Computed values

* NaLiMgZrSe4 (P2/m), -1.5% uniaxial strain along [100]: SCAN calculated VBM–CBM gap 0.8 eV